formula  space group  system  functional  remark  result
monoclinic Ga2InAsSb2  Cm, no. 8  -  HSE06 hybrid DFT  -  theoretical energy gap 0.3 eV
GdInO3  P63cm  Zr substituting for In, 1 in 6  r2SCAN meta-GGA  -  substitution energy -3.9 eV
tetragonal LaCaBa  P4/nmm, no. 129  -  r2SCAN meta-GGA  -  density of electronic states g(E) within roughly 0.4 eV on either side of the Fermi level 1.434 states/eV per atom
tetragonal InPd2Yb2  P4/mbm, no. 127  substitutional Pb on the In site, 1 in 6  r2SCAN-L  doubtful  density of electronic states g(E) within roughly 0.4 eV on either side of the Fermi level 0.395 states/eV per atom
tetragonal Ga16Cd2Ag18Ca9  I4mm, no. 107  close pair  DFT (PBEsol)  -  density of electronic states g(E) within roughly 0.4 eV on either side of the Fermi level 0.482 states/eV per atom
monoclinic Al4W  Cm, no. 8  substitutional Ta on the W site (10-fold site), 1 in 6  GAM  doubtful: it includes the strain energy of another functional's geometry  substitution energy -0.3 eV
monoclinic MgNaRbO2  C2/c, no. 15  (001) slab, 6.9 Å film  HSE06 hybrid DFT  -  ionization potential (IP) 4.3 eV
tetragonal PtRhW  I4mm, no. 107  (100) slab, 4.1 Å film  DFT-LDA  -  WF 4.6 eV